Na5InO4 [P2/m] / r²SCAN / formation energy -1.47 eV/atom
As1 Au1 Ge1 [P3m1] / GGA-PBEsol / formation energy 0.06 eV/atom
Al1 As7 Ga7 P1 [R3m] / PET-MAD-S 1.6+D3(BJ) (machine-learned potential) / formation energy -0.47 eV/atom
CoAl2 [Fm-3m] / HSE / formation energy -0.08 eV/atom
BaPt2Zn4 [I4/mmm] / mBEEF / formation energy -0.39 eV/atom
cadmium mercury telluride (CdHg₄Te₅) [R3m] / GGA-PBEsol / formation energy -0.19 eV/atom
sodium barium mercury antimonide (NaBaHgSb) [F4̄3m] / PBEsol+D3 / formation energy -0.68 eV/atom
C6 Mo1 Ru1 Si4 [P3m1] / r²SCAN / formation energy 0.05 eV/atom
vanadium molybdenum oxide (V₃MoO₆) [R3] / GGA-PBEsol / formation energy -2.20 eV/atom
Pd-Zn-Ag compound Pd₁₀ZnAg [C2/m] / r²SCAN / formation energy -0.13 eV/atom
Co-Fe compound Co₂Fe₃ [C2/m] / MACE-MPA-0 (machine-learned potential) / formation energy -0.01 eV/atom
K2ZnSnBi2 [P3m1] / GGA-PBEsol / formation energy -0.21 eV/atom
LiLuAg2P2 [P-3m1] / GGA-PBEsol / formation energy -0.63 eV/atom
zirconium molybdenum silicide (ZrMoSi₂) [Pmc2₁] / r²SCAN / formation energy -0.50 eV/atom
Au4 Bi1 Ge4 Sb3 [P3m1] / GGA-PBEsol / formation energy 0.02 eV/atom
sodium thorium tin sulfide (Na₂ThSnS₄) [P2/m] / r2SCAN+SOC / formation energy -1.53 eV/atom
Be4 Se2 Te3 Zn1 [I4̄m2] / r2SCAN+rVV10+SOC / formation energy -0.60 eV/atom
BaTiP2 [R-3m] / r²SCAN / formation energy -1.10 eV/atom
Al-Cu compound AlCu₃ [P4/mmm] / RPA@r2SCAN / formation energy -0.17 eV/atom; vs expt.: AlCu3 (phase not stated): formation enthalpy = -16.8 kcal/mol (298 K)
Ti4GaC2S [P-6m2] / AM05 / formation energy -1.07 eV/atom
scandium dioxide [C2/m] / MS2 (remark: doubtful: it includes the strain energy of another functional's geometry) / formation energy -3.11 eV/atom
H2 In1 S2 Tl1 [P1̄] / DFT-LDA (remark: doubtful: it includes the strain energy of another functional's geometry) / formation energy -0.26 eV/atom
Cs2AuBr [R-3m] / r²SCAN / formation energy -1.21 eV/atom
C1 Hf2 O1 [I4₁/amd] / TM / formation energy -1.87 eV/atom
Ag2 As1 Li1 Se4 [I4̄] / SevenNet-0 (machine-learned potential) / formation energy -0.31 eV/atom
Ba-Sr-La-Au compound BaSrLa₂Au₈ [Immm] / vdW-DF (remark: doubtful: it includes the strain energy of another functional's geometry) / formation energy -0.82 eV/atom
C2 Sb2 Ti3 V1 [P3m1] / r2SCAN+D3(BJ)+SOC / formation energy -0.74 eV/atom
alpha-tetraphosphorus pentasulfide / rVV10 / formation energy -0.24 eV/atom; vs expt.: formation enthalpy = -72.8 kcal/mol (298 K)
Ba1 Ca1 O6 Ra1 W1 [F4̄3m] / r2SCAN+D3(BJ) / formation energy -3.09 eV/atom
W-Mo-Pt-Ni compound WMoPtNi [Pmmm] / TM / formation energy -0.08 eV/atom
K2Al2SeS3 [P1] / r²SCAN / formation energy -1.45 eV/atom
Pt-Cu-Zn compound Pt₂CuZn [Pmmm] / r²SCAN / formation energy -0.41 eV/atom